DFT results

Calculations on CsLiCeBr$_6$ (P-31c) with r²SCAN+rVV10 shifted to the HSE06 gap yield a refractive index perpendicular to the c axis at 589 nm of 1.93 and a refractive index for 589 nm light polarised parallel to the c-axis of 1.88. With r²SCAN+rVV10 shifted to the HSE06 gap, we obtain for Y$_2$H$_2$BrCl$_3$ (P3m1) a refractive index n (λ → ∞) of 1.98, an electronic contribution to the dielectric constant of 3.93, an optical constant n at 589 nm of 2.03, an optical anisotropy Δn in the long-wavelength limit of 0.102, a double refraction for 589 nm light of 0.116 and a V-number of 29.